Task: estimate the DFT-LDA result for Sc2SbTe in R-3m.
Answer: elastic Debye temperature 305.3 K

Q: What does HISS give for LiAgGa2Se4 in I-4?
A: The elastic Debye temperature is 238.9 K.

Q: What does r2SCAN meta-GGA give for Mn4AgC2As in P-6m2?
A: The elastic Debye temperature is 426.4 K.

Q: What does PET-OMat-S (machine-learned potential) give for Sc2Hf2Pd9Pt3 in C2/m?
A: The elastic Debye temperature is 323.5 K.

Q: What does GGA-PBEsol give for TaPt5 in C2/m?
A: The elastic Debye temperature is 304.4 K.

Task: estimate the GGA-PBEsol result for TiPt2Al5 in P2/m.
Answer: elastic Debye temperature 349.8 K

Q: What does GGA-PBEsol give for Pb4Sn2S3Se3 in Cm?
A: The elastic Debye temperature is 217.5 K.

Task: estimate the SG4 result for K2AuCuSe2 in C2/m (fixed Rb2AuCuSe2 cell).
Answer: elastic Debye temperature 118.3 K

Q: What does GGA-PBEsol give for Al2Ge2O7 in C2/m (under 9 GPa pressure)?
A: The elastic Debye temperature is 644.0 K.

Q: What does GGA-PBEsol give for ZrCrSb in Pnma?
A: The elastic Debye temperature is 328.2 K.

Q: What does r2SCAN meta-GGA give for La4InSbSe2 in P2/m?
A: The elastic Debye temperature is 226.6 K.

Task: estimate the r2SCAN meta-GGA result for InSH in P-6m2 (fixed ScSH cell).
Answer: elastic Debye temperature 256.7 K

Q: What does r2SCAN meta-GGA give for Pt3Rh2Al in Cmmm?
A: The elastic Debye temperature is 337.9 K.

Task: estimate the GGA-PBEsol result for cadmium tellurate in Pmn2_1.
Answer: elastic Debye temperature 246.4 K

Q: What does GGA-PBEsol give for LaBiCu2O4 in P-3m1?
A: The elastic Debye temperature is 240.8 K.

Q: What does r2SCAN meta-GGA give for Sr4HgPb2 in R-3m?
A: The elastic Debye temperature is 177.9 K.